Calculated properties

According to DFT-r2SCAN, the (112) surface plane of Ga₅IrTi in P4/mmm, No. 123 has a surface energy of 0.90 J/m2.
At the DFT-r2SCAN level, the (101) surface plane of Ge₂Ni in Pnnm, No. 58 (nonmagnetic calculation) shows a surface energy of 1.04 J/m2.
At the r²SCAN+rVV10 level, the (30-34) surface plane of Na₆S₅Se in P-62m, No. 189 shows a surface energy of 0.51 J/m2.
At the DFT-r2SCAN level, the (010) surface plane of N₃₃Sc₇TaTi₂₂W₃ in P1, No. 1 shows a surface energy of 1.75 J/m2.
According to DFT-r2SCAN, the (121) surface plane of FeSi₂Ti in Pbam, No. 55 has a surface energy of 2.08 J/m2.
According to r²SCAN+rVV10, the (110) surface plane of OsSTe in P2₁3, No. 198 has a surface energy of 1.58 J/m2.
According to DFT-r2SCAN, the (210) surface plane of ordered Hf₀.₇₅Ti₀.₂₅SiO₄ in P-4m2, No. 115 has a surface energy of 1.35 J/m2.
According to DFT-r2SCAN, the (001) surface plane of C₄Hf₄Zr in I4/m, No. 87 has a surface energy of 1.86 J/m2.
At the DFT-r2SCAN level, the (001) surface plane of ordered WSe₁.₅S₀.₅ in Cm, No. 8 shows a surface energy of 0.04 J/m2.
According to DFT-r2SCAN, the (001) surface plane of ordered Zr₀.₇₅Ti₀.₂₅O₂ in I-42m, No. 121 has a surface energy of 1.29 J/m2.
At the r²SCAN+rVV10 level, the (110) surface plane of CdLaSe₄Y in Imma, No. 74 (remark: may be polar) shows a surface energy of 0.66 J/m2.
According to DFT-r2SCAN, the (0001) surface plane of CoNi₂ in P-3m1, No. 164 has a surface energy of 1.97 J/m2.